{"compound": "NaCl-type HgTe", "method": "r2SCAN", "bulk modulus [GPa]": 54, "lab value": "HgTe (zincblende, F-43m): bulk modulus 42.3 GPa"}
{"compound": "SbSe2", "space_group": "C2/c", "method": "optB88-vdW", "volume [Å3/atom]": 28.9}